1. Co4NiSi10 in I4/m, -1.5% biaxial strain in the (001) plane: GFN1-xTB (tight binding) energy relative to the unstrained cell 2.809 meV/atom, mean in-plane stress, positive in tension -2.196 GPa
2. ordered YSc0.5In0.5N2 in No. 8, -1% biaxial strain in the (001) plane: PBE0+D3(BJ)-ATM calculated band gap 2.72 eV
3. IrV2Sr3O9 in No. 15: PBE+U lattice constant a 5.592 Å, lattice constant b 9.740 Å, lattice constant c 13.91 Å, β of the conventional cell 91.70 °
4. zinc-blende InSb in No. 216: r2SCAN formation energy -0.24 eV/atom; vs lab value: formation enthalpy -30.5 kJ/mol (zincblende, 300 K)
5. ordered Ge0.5Si0.5S2 in No. 82: PBE0@PBE calculated band gap 4.14 eV
6. Mg2Na2CS in No. 99, -0.75% biaxial strain in the (001) plane: PBEsol energy relative to the unstrained cell 0.625 meV/atom, mean in-plane stress, positive in tension -0.723 GPa
7. Bi2Y in No. 64, +1.8% shear strain between [001] and [100]: PBEsol density of states within about 0.4 eV of the Fermi level 0.427 states/eV per atom, energy relative to the unstrained cell 0.287 meV/atom, shear stress 0.102 GPa
8. SnPbS2, atomically thin sheet: PBEsol calculated smallest direct gap 1.440 eV
9. Bi2Y2AsCl in No. 156: PBE+D3(BJ) volume 28.9 Å³/atom
10. ordered Cd0.8Hg0.2S0.4Te0.6 in No. 8: Stillinger-Weber (force field) shear modulus (Hill average) 23.16 GPa, Young's modulus (Hill average) 60.14 GPa
11. CuSr2O2Br in No. 166: PBEsol (remark: without LO-TO splitting) highest zone-center phonon frequency 645 cm-1
12. LiInO in No. 123: PBEsol volume 13.2 Å³/atom
13. Sn2Si3Ge5 in I-4m2, -1.5% biaxial strain in the (100) plane: GFN1-xTB (tight binding) volume 24.6 Å³/atom
14. LiBaGaP2 in I-4m2, +1% uniaxial strain along [001]: PBEsol calculated smallest direct gap 0.483 eV
15. Al2CuNi in No. 123, -1% biaxial strain in the (100) plane: PBE volume 12.6 Å³/atom
16. Si5CGe4 in No. 44, +0.5% biaxial strain in the (001) plane: PBEsol energy relative to the unstrained cell 0.497 meV/atom, mean in-plane stress, positive in tension 0.839 GPa
17. ordered CdSnS1.5Se0.5 in No. 6, on the lattice of Pb2Sn2S3Se: PBEsol mean distance to the nearest neighbour 2.695 Å, mean distance from the Cd site to its 6 nearest neighbours 2.888 Å
18. CdZn3Te4 in P3m1, +1.2% biaxial strain in the (0001) plane: PBEsol lattice constant a 4.401 Å, lattice constant c 14.29 Å, density 5.675 g/cm³, mean distance to the nearest neighbour 2.658 Å, shortest distance from Zn to its first shell of neighbours 2.631 Å, longest distance from Zn to its first shell of neighbours 2.673 Å
19. Ni7PtCo2Fe2 in No. 25, +1.5% biaxial strain in the (001) plane: EAM (force field) energy relative to the unstrained cell 1.872 meV/atom, mean in-plane stress, positive in tension 1.629 GPa
20. ordered In0.4Ga0.6As0.6P0.4 in No. 160: PET-OMat-S (machine-learned potential) elastic constant C44 30.40 GPa, Poisson's ratio (Hill average) 0.254, Vickers hardness (empirical estimate) 5.207 GPa, longitudinal speed of sound in a polycrystal 4.650 km/s, transverse speed of sound in a polycrystal 2.669 km/s, elastic Debye temperature 302.3 K
21. W3Hf3C5 in No. 8, +1.5% biaxial strain in the (001) plane: PET-OMat-S (machine-learned potential) energy relative to the unstrained cell 8.369 meV/atom, mean in-plane stress, positive in tension 7.260 GPa
22. AlGaLaSb3 in No. 156: PET-MAD-S 1.6 (machine-learned potential) (remark: without LO-TO splitting) highest zone-center phonon frequency 303 cm-1
23. 8H-ZnS, +2% uniaxial strain along [0001]: LDA calculated smallest direct gap 1.770 eV; vs lab value: unstrained ZnS (8H, P63mc): band gap 3.83 eV
24. CoBaSO in No. 63, +2% biaxial strain in the (100) plane, other dimensions held: WC net magnetic moment 0.75 μB/atom